A surface O atom (bonded to Si, and to Si of the adsorbate; 0.3 Å below the adsorbate-free surface's top heavy atom) beside the adsorbed product of the step O-H* + SiH2(NHtBu)2 → O-SiH2(NHtBu)* + tBuNH2 on (101)-oriented α-cristobalite SiO2 with a single-silanol surface concentration of 4.9 × 10¹⁴ cm⁻² (adsorbed at an areal density of 0.61/nm²) was studied in r²SCAN ΔSCF on r²SCAN+rVV10 geometries (remark: its lab check passed, but had no case like this; the product may have lower forms), where its O 1s XPS binding energy referred to the vacuum level of the surface before adsorption and calibrated to a single measured peak equals 537.91 eV, its O 1s chemical shift referenced to the substrate's own O 1s line equals -0.06 eV, its initial-state O 1s chemical shift referenced to the substrate signal equals -0.04 eV and its screening component of the substrate-referenced oxygen 1s binding-energy shift equals -0.02 eV. nitrogen substituting for oxygen in amorphous InGaZnO4 (O site with initial bond lengths O–In = 2.06, 2.21, 2.24 Å and O–Zn = 2.16 Å) was studied in HSE (remark: a learned potential made the glass; not checked against measurements, and a related check on crystals missed; a single hole may be bound too weakly; one site in one model; includes a lasting rearrangement of the glass), where its effective electron–electron correlation energy U equals 0.51 eV. The Al-H pair (Al on Ru's site and interstitial H) in Ru (P63/mmc) (96-site supercell, 2.02 Å apart, sharing 4 host neighbours, H beside 5 Ru) was studied in PBEsol on rescaled r²SCAN geometries (remark: not checked against measurements), where its binding energy of the complex (positive if association is favoured) equals -0.051 eV. The etch step (*Ge)SiF3 → *GeF + SiF2(g) (SiF2 leaving; once the site has reacted with 2 F2; Ge in place of two of the site's Si neighbours) on mono-F-terminated Si(100)-(2×1) (one F bonded to each dimer atom) (surface area of 1.18 nm² per cell) was studied in HSE06-D3(BJ)//r²SCAN+rVV10 with a CCSD(T) cluster correction (remark: r2SCAN+rVV10 missed its lab check on desorption; other bonds change too), where its energy of reaction with the products at infinite separation equals 3.34 eV. Within rev-vdW-DF2//r²SCAN+rVV10, the reaction Hf* + 4 Cl* + 4 C2H6(g) → Hf vacancy + Hf(C2H5)4(g) + 4 HCl(g) at a top Hf atom (originally bonded to 4 O and 3 Cl) on Cl-terminated m-HfO2(-111) (9.2 Cl nm⁻²) (surface area of 1.31 nm² per cell) (remark: r2SCAN+rVV10 missed its lab check on which materials etch; includes the strain of a crowded layer; may include a rearrangement of the surface) is found to have an overall reaction energy per atom removed of 9.84 eV.